Calculated properties

1. LaFeO2S (space group P4/mmm): PBE formation enthalpy -1.71 eV/atom